First-principles data

r²SCAN+U gives the (010) face of Mn3Fe4V6O24 in No. 2 (O (out of FeO3) termination above FeO2 (out of FeO3) and V, from the bulk band edges) a valence band maximum below the vacuum level of 6.46 eV.